DFT results

[PBEsol on r2SCAN geometries] platinum dialuminide [No. 225], vacancy-mediated vanadium diffusion, substitutional on the Al site, paired with an Al vacancy, chemical potentials limited by the elemental phases or spontaneous vacancy formation, competing compounds neglected (remark: the same calculation in r2SCAN missed its lab check; diffusion in real samples may be far faster): activation energy of diffusion with equilibrium vacancies, Pt-rich = 2.18 eV, activation energy of diffusion with equilibrium vacancies, Al-rich = 3.48 eV
[PBEsol on r2SCAN geometries] RuSi [Pm-3m], Cr migration by the vacancy mechanism, on Ru's site, paired with a vacancy of Ru, rich limits set by the pure elements or spontaneous vacancies, ignoring other compounds (remark: the same calculation in r2SCAN missed its lab check; may not be converged with the cell's size; an upper bound; sensitive to the numerical settings; diffusion in real samples may be far faster): activation energy of diffusion with equilibrium vacancies, Ru-rich = 5.29 eV, activation energy of diffusion with equilibrium vacancies, Si-rich = 4.37 eV
[RPBE on r2SCAN geometries] Al3 Ni2 [No. 164], vacancy-mediated bismuth diffusion, from Bi_Ni plus V_Ni, ground-state pair has Bi moved to the Al sublattice, rich-limit chemical potentials from the elements or vanishing vacancy formation energy, competing compounds neglected (remark: the same calculation in r2SCAN missed its lab check; an upper bound; diffusion in real samples may be far faster): activation energy of diffusion with equilibrium vacancies, Ni-rich = 2.88 eV, activation energy of diffusion with equilibrium vacancies, Al-rich = 1.40 eV
[optB86b-vdW on r2SCAN geometries] tungsten [No. 229], vacancy-mediated potassium diffusion, substituting for W, as a complex with a vacant W site (remark: the same calculation in r2SCAN missed its lab check on differences between solutes): Q with thermal equilibrium vacancies = 4.48 eV, E_a for diffusion at constant c_v = 1.20 eV
[r2SCAN] niobium(IV) carbide [No. 225], vacancy-mediated cadmium diffusion, substitutional on the C site, paired with a C vacancy, chemical potentials limited by the elemental phases or spontaneous vacancy formation, competing compounds neglected (remark: this method missed its lab check; diffusion in real samples may be far faster): activation energy of diffusion with equilibrium vacancies, Nb-rich = 2.97 eV, activation energy of diffusion with equilibrium vacancies, C-rich = 3.03 eV
[RPBE on r2SCAN geometries] niobium disilicide [No. 180], vacancy-mediated silver diffusion, substitutional on the Nb site, paired with a Nb vacancy, chemical potentials limited by the elemental phases or spontaneous vacancy formation, competing compounds neglected (remark: the same calculation in r2SCAN missed its lab check; an upper bound; diffusion in real samples may be far faster): activation energy of diffusion with equilibrium vacancies, Nb-rich = 7.97 eV, activation energy of diffusion with equilibrium vacancies, Si-rich = 6.39 eV
[PBEsol on r2SCAN geometries] N2 Ta1 Ti1 [No. 141], vacancy-mediated silicon diffusion, ordered compound, not a random alloy, X_N–V_N pair (X = migrating atom) (remark: the same calculation in r2SCAN missed its lab check; diffusion in real samples may be far faster): diffusion activation energy at the equilibrium vacancy concentration, N₂ reference = 4.58 eV
[PBEsol on r2SCAN geometries] rhenium [No. 194], vacancy-mediated osmium diffusion, substituting for Re, as a complex with a vacant Re site (remark: the same calculation in r2SCAN missed its lab check on differences between solutes): Q with thermal equilibrium vacancies = 5.78 eV, E_a for diffusion at constant c_v = 2.28 eV
[PBEsol on r2SCAN geometries] RhSi [Pnma], Cu migration by the vacancy mechanism, on Si's site, paired with a vacancy of Si, axes b < a < c, rich limits set by the pure elements or spontaneous vacancies, ignoring other compounds (remark: the same calculation in r2SCAN missed its lab check; diffusion in real samples may be far faster): activation energy of diffusion with equilibrium vacancies, Rh-rich = 1.91 eV, activation energy of diffusion with equilibrium vacancies, Si-rich = 3.68 eV
[r2SCAN] Al1 Sc1 [No. 221], vacancy-mediated tin diffusion, substitutional on the Al site, paired with an Al vacancy, chemical potentials limited by the elemental phases or spontaneous vacancy formation, competing compounds neglected (remark: this method missed its lab check; the whole cell distorts, so it may depend on the cell's size; an upper bound; diffusion in real samples may be far faster): activation energy of diffusion with equilibrium vacancies, Sc-rich = 2.95 eV, activation energy of diffusion with equilibrium vacancies, Al-rich = 3.93 eV
[optB86b-vdW on r2SCAN geometries] TaC [Fm-3m], Sn migration by the vacancy mechanism, on Ta's site, paired with a vacancy of Ta, rich limits set by the pure elements or spontaneous vacancies, ignoring other compounds (remark: the same calculation in r2SCAN missed its lab check; diffusion in real samples may be far faster): activation energy of diffusion with equilibrium vacancies, Ta-rich = 8.20 eV, activation energy of diffusion with equilibrium vacancies, C-rich = 7.61 eV
[r2SCAN] vanadium aluminum carbide [No. 194], vacancy-mediated calcium diffusion, substituting for Al, as a complex with a vacant Al site (remark: this method missed its lab check; an upper bound; diffusion in real samples may be far faster): activation energy for diffusion including the vacancy formation energy relative to bulk aluminum = 3.59 eV
[RPBE on r2SCAN geometries] trinickel silicide [No. 221], vacancy-mediated scandium diffusion, from Sc_Ni plus V_Ni, ground-state pair has Sc moved to the Si sublattice, rich-limit chemical potentials from the elements or vanishing vacancy formation energy, competing compounds neglected (remark: the same calculation in r2SCAN missed its lab check; an upper bound; diffusion in real samples may be far faster): activation energy of diffusion with equilibrium vacancies, Ni-rich = 2.06 eV, activation energy of diffusion with equilibrium vacancies, Si-rich = 1.49 eV
[PBEsol on r2SCAN geometries] diniobium nitride [No. 162], vacancy-mediated platinum diffusion, substitutional on the Nb site, paired with a Nb vacancy, chemical potentials limited by the elemental phases or spontaneous vacancy formation, competing compounds neglected (remark: the same calculation in r2SCAN missed its lab check; diffusion in real samples may be far faster): activation energy of diffusion with equilibrium vacancies, Nb-rich = 5.98 eV, activation energy of diffusion with equilibrium vacancies, N-rich = 4.37 eV
[r2SCAN] ruthenium aluminide [No. 221], vacancy-mediated zirconium diffusion, from Zr_Ru plus V_Ru, ground-state pair has Zr moved to the Al sublattice, rich-limit chemical potentials from the elements or vanishing vacancy formation energy, competing compounds neglected (remark: this method missed its lab check; an upper bound; diffusion in real samples may be far faster): activation energy of diffusion with equilibrium vacancies, Ru-rich = 3.88 eV, activation energy of diffusion with equilibrium vacancies, Al-rich = 2.46 eV
[r2SCAN] RhAl [Pm-3m], Co migration by the vacancy mechanism, on Al's site, paired with a vacancy of Al, rich limits set by the pure elements or spontaneous vacancies, ignoring other compounds (remark: this method missed its lab check; diffusion in real samples may be far faster): activation energy of diffusion with equilibrium vacancies, Rh-rich = 2.58 eV, activation energy of diffusion with equilibrium vacancies, Al-rich = 4.37 eV